Computed values

NiPd4Pt4 (No. 139)
functional: DFT-LDA
magnetic moment: 0.2 μB per atom

As2IrLa, (11-20)-oriented slab, around 10 Å in thickness, indices relative to the ordered structure's axes, outermost La exchanged for Ce
functional: PBEsol+SOC
magnetic moment: 0.1 μB per atom

CdGe2Mn2Re (No. 66)
functional: HISS
magnetic moment: 1.3 μB per atom

AuFeLa3(0 1 0) surface (No. 12), thickness t = 3.8 Å
functional: r2SCAN meta-GGA
magnetic moment: 0.0 μB per atom

NaCeSe2 (R-3m), (11-20) surface, 12.7 Å film
functional: GGA-PBEsol
magnetic moment: 0.2 μB per atom

Cr3C2 (chrome carbide) (No. 167), (0001) surface, thickness t = 4.5 Å
functional: GGA-PBEsol
magnetic moment: 0.4 μB per atom

O4TiV (No. 44)
functional: SOGGA
magnetic moment: 0.2 μB per atom

MnSiSm (No. 129)
functional: PBEsol+SOC
magnetic moment: 2.6 μB per atom

CuPd2V(1 1 0) surface (No. 123), thickness t = 3.8 Å
functional: HSE06 hybrid DFT
magnetic moment: 0.7 μB per atom

TaFePt2 (I4/mmm), (100) surface, 7.7 Å film
functional: v2-sregTM
magnetic moment: 0.6 μB per atom

ScFeCo2Sb2 (Pmn21), (010) surface, 8.2 Å film
functional: BEEF-vdW
magnetic moment: 0.5 μB per atom

FeIr2Rh, (100)-oriented slab, ~8 Å thick ({110} of the parent tetragonal lattice), outermost Fe replaced by Co
functional: HSE06 hybrid DFT
magnetic moment: 1.0 μB per atom

GdO4Ru(0 0 1) surface (No. 14), thickness t = 3.6 Å
functional: GGA-PBEsol
remark: not the ground state
magnetic moment: 1.3 μB per atom

FeIr5(0 1 0) surface (No. 8), thickness t = 8.1 Å
functional: HSE12s
magnetic moment: 0.8 μB per atom

Ba2N2Ni(0 0 1) surface (No. 139), thickness t = 18.9 Å
functional: GGA-PBEsol
magnetic moment: 0.4 μB per atom

Al4Co5In(1 0 1) surface (No. 123), thickness t = 5.6 Å
functional: HSE06 hybrid DFT
magnetic moment: 0.7 μB per atom

CCr2N3Ti2 (No. 166)
functional: r2SCAN meta-GGA
magnetic moment: 0.6 μB per atom

RuNi2Pt2Pd (I-4m2)
functional: HSE12
magnetic moment: 0.9 μB per atom

CoHf2N2 (No. 69)
functional: GGA-PBEsol
magnetic moment: 0.0 μB per atom

CoMgO6Y2(11-20) surface (No. 148), thickness t = 5.4 Å
functional: HSE06 hybrid DFT
magnetic moment: 0.3 μB per atom

MnO6SrTe(11-20) surface (No. 149), thickness t = 5.1 Å
functional: BEEF-vdW
magnetic moment: 0.3 μB per atom

C4Cr2NbTa(11-20) surface (No. 166), thickness t = 4.6 Å
functional: HISS
magnetic moment: 0.6 μB per atom

Zr2CoGa3 (P63/mmc), (10-10) surface, 4.5 Å film
functional: GGA-PBEsol
magnetic moment: 0.2 μB per atom

O3RuV (No. 2)
functional: GGA-PBEsol
magnetic moment: 0.2 μB per atom

Br7ClMo2 (No. 8)
functional: r²SCAN+rVV10
magnetic moment: 0.2 μB per atom

BaFe2O8P2 (No. 148)
functional: GGA-PBEsol
magnetic moment: 0.6 μB per atom

Cr2GaC (chromium gallium carbide) (No. 166), (11-20) surface, thickness t = 7.1 Å
functional: HSE06 hybrid DFT
magnetic moment: 1.3 μB per atom

CoO4V(1 1 0) surface (No. 63), thickness t = 13.5 Å
functional: r²SCAN+rVV10
remark: doubtful: the run may have ended in a false, metastable or unconverged electronic or spin state
magnetic moment: 0.6 μB per atom

CuMnRbS2 (No. 119)
functional: HSE06 hybrid DFT
magnetic moment: 1.0 μB per atom

AlO6RuSr(11-20) surface (No. 149), thickness t = 10.0 Å
functional: r2SCAN meta-GGA
magnetic moment: 0.1 μB per atom

Ta2Nb2CrN5 (I4mm)
functional: GGA-PBEsol
remark: not the ground state
magnetic moment: 0.3 μB per atom

CrCu8(0 0 1) surface (No. 139), thickness t = 5.4 Å
functional: HSEsol
magnetic moment: 0.5 μB per atom